Calculations on Ag24P36H (space group C2/m) with r2SCAN (remark: the magnetic order is undecided) yield a magnetization M of 0.02 μB/atom.

Calculations on Sb2AsS2 (space group C2/m) with r2SCAN+rVV10 yield a magnetization M of 0.00 μB/atom.